First-principles data

## Rb₃Y₃NpO₈ in R3̄m, No. 166
HSE06 results
calculated smallest valence-to-conduction band separation at the same k-point: 3.24 eV